DFT results

compound, space group, case, theory, remark, result
RuNiSi2, P21, "+2% uniaxial strain along [010], other dimensions held", MACE-MPA-0 (machine-learned potential), -, ΔE vs. the undeformed cell 4.478 meV atom⁻¹; stress along the uniaxial loading direction (positive for tension) 5.641 GPa
SiO2, P6422, -2.4% biaxial strain in the (11-20) plane, SevenNet-l3i5+D3(BJ) (machine-learned potential), -, ΔE vs. the undeformed cell 10.06 meV atom⁻¹; ⟨σ∥⟩ (tension positive) -4.815 GPa
hexagonal yttrium oxysulphide, -, (112̄0) plane strained biaxially by +2%, PET-OMat-S (machine-learned potential), -, ΔE vs. the undeformed cell 8.250 meV atom⁻¹; ⟨σ∥⟩ (tension positive) 3.921 GPa
BiSb5Se3Te6, -, "sheet, +1.5% uniaxial strain along a shortest lattice vector", CHGNet 0.3.0 (machine-learned potential), -, ΔE vs. the undeformed cell 0.252 meV atom⁻¹; 2D uniaxial stress σ (positive in tension) 0.180 N/m
InAlN2, P3m1, +3% biaxial strain in the (0001) plane, PBEsol, -, ΔE vs. the undeformed cell 20.33 meV atom⁻¹; ⟨σ∥⟩ (tension positive) 8.085 GPa
B₂O₇SrTi₂, R32, uniaxially strained by -1.5% along [112̄0], PET-OMat-S (machine-learned potential), -, ΔE vs. the undeformed cell 0.751 meV atom⁻¹; stress along the uniaxial loading direction (positive for tension) -0.946 GPa
Si4GeSn3, Cm, -2% uniaxial strain along [100], PET-MAD-S 1.6 (machine-learned potential), -, ΔE vs. the undeformed cell 2.916 meV atom⁻¹; stress along the uniaxial loading direction (positive for tension) -1.855 GPa
ordered WS₀.₂₅Se₁.₇₅, Pm, strained +3.6% in shear between [010] and [001], MACE-MPA-0+D3(BJ) (machine-learned potential), -, ΔE vs. the undeformed cell 1.459 meV atom⁻¹; shear stress 0.592 GPa
CuHf₂Ni, Amm2, (001) plane strained biaxially by +0.5%, SevenNet-0 (machine-learned potential), -, ΔE vs. the undeformed cell 0.210 meV atom⁻¹; ⟨σ∥⟩ (tension positive) 0.436 GPa
2H-silicon carbide, -, (0001) plane strained biaxially by -1.5%, non-SCC DFTB (tight binding), -, ΔE vs. the undeformed cell 8.716 meV atom⁻¹; ⟨σ∥⟩ (tension positive) -9.271 GPa
ordered Si₀.₅Ge₀.₅, Ama2, strained +4.5% in shear between [001] and [010], MACE-MPA-0 (machine-learned potential), -, ΔE vs. the undeformed cell 7.946 meV atom⁻¹; shear stress 2.595 GPa
ordered In₀.₇₅Ga₀.₂₅N, Cm, (100) plane strained biaxially by +1.2%, SevenNet-l3i5+D3(BJ) (machine-learned potential), -, ΔE vs. the undeformed cell 3.416 meV atom⁻¹; ⟨σ∥⟩ (tension positive) 3.056 GPa
α-Ta2C, P-3m1, +1.2% biaxial strain in the (0001) plane, PBE, doubtful: it includes the strain energy of another functional's geometry, ΔE vs. the undeformed cell -2.606 meV atom⁻¹
HfZr2SnS8, C2/m, -3% biaxial strain in the (001) plane, PBE, -, ΔE vs. the undeformed cell 15.52 meV atom⁻¹; ⟨σ∥⟩ (tension positive) -3.410 GPa
Y3Pd4, R-3, +3% uniaxial strain along [0001], PET-MAD-S 1.6 (machine-learned potential), -, ΔE vs. the undeformed cell 4.414 meV atom⁻¹; stress along the uniaxial loading direction (positive for tension) 2.242 GPa
ordered Ga₀.₅Al₀.₅As₀.₅Sb₀.₅, R3m, (101̄0) plane strained biaxially by +1%, PET-MAD-S 1.6 (machine-learned potential), -, ΔE vs. the undeformed cell 2.065 meV atom⁻¹; ⟨σ∥⟩ (tension positive) 1.217 GPa
Ba₂LaO₆Ta, C2/m, (001) plane strained biaxially by +2%, PET-MAD-S 1.6 (machine-learned potential), -, ΔE vs. the undeformed cell 6.685 meV atom⁻¹; ⟨σ∥⟩ (tension positive) 3.313 GPa
rhombohedral SbI3, R-3, +2% biaxial strain in the (0001) plane, PBE+D3(BJ), -, ΔE vs. the undeformed cell 2.792 meV atom⁻¹; ⟨σ∥⟩ (tension positive) 0.548 GPa
ordered Cd₀.₅Hg₀.₅S, P4̄m2, (001) plane strained biaxially by -0.75%, PBEsol, -, ΔE vs. the undeformed cell 0.427 meV atom⁻¹; ⟨σ∥⟩ (tension positive) -0.336 GPa
ordered WSe₀.₅Te₁.₅, -, "sheet, strained +1.5% along both in-plane axes", PBEsol, -, ΔE vs. the undeformed cell 6.245 meV atom⁻¹; avg. in-plane σ2D (tension > 0) 2.019 N/m
O₇WZn₄, F4̄3m, (111) plane strained biaxially by -2%, LDA, doubtful, ΔE vs. the undeformed cell 7.568 meV atom⁻¹
CoNiO₂, P2/m, "(100) in-plane biaxial strain of +2.4%, no out-of-plane cell relaxation", PET-OMat-S (machine-learned potential), doubtful, ΔE vs. the undeformed cell 13.23 meV atom⁻¹; ⟨σ∥⟩ (tension positive) 8.607 GPa
Nb₂O₈RuW, Cmm2, (001) plane strained biaxially by +1%, PET-OMat-S (machine-learned potential), -, ΔE vs. the undeformed cell 2.291 meV atom⁻¹; ⟨σ∥⟩ (tension positive) 3.116 GPa
ordered Ga₀.₅Al₀.₅Te, -, "sheet, strained -1.6% along both in-plane axes", MACE-MPA-0 (machine-learned potential), -, ΔE vs. the undeformed cell 4.194 meV atom⁻¹; avg. in-plane σ2D (tension > 0) -1.161 N/m